Simulation summary

- carbon-doped GaP (F-43m) with a dopant concentration of 3.9×10²⁰ atoms/cm³ (1.56% of the gallium replaced), periodically repeated neutral dopants, lattice constants fixed at the undoped r2SCAN values, no SOC: TASK on r2SCAN geometries (remark: not checked against measurements) computed mean energy of the minority-spin impurity band in the gap (above the valence band edge) 1.70 eV, computed bottom of the minority-spin impurity band in the gap (above the valence band edge) 1.35 eV, computed top of the minority-spin impurity band in the gap (above the valence band edge) 1.80 eV, filling of the minority-spin impurity band in the gap 36 %, share on C of the minority-spin impurity band in the gap 20 %, share on C's neighbors of the minority-spin impurity band in the gap 35 %